Simulation summary

BaCu2F8 [C2], electrons; HSE06 with spin–orbit coupling (remark: The electrons are so heavy that they may hop rather than move in bands, which the calculation assumes); highest power factor normalised by the relaxation time at 300 K: 11 ×10¹⁰ W/(m K² s); highest power factor normalised by the relaxation time at 600 K: 9.8 ×10¹⁰ W/(m K² s); highest power factor normalised by the relaxation time at 900 K: 7.9 ×10¹⁰ W/(m K² s)
Ag3CrO4F [P-43m], conduction electrons; HSE06 with spin–orbit coupling; highest power factor normalised by the relaxation time at 300 K: 12 ×10¹⁰ W/(m K² s); highest power factor normalised by the relaxation time at 600 K: 28 ×10¹⁰ W/(m K² s); highest power factor normalised by the relaxation time at 900 K: 38 ×10¹⁰ W/(m K² s)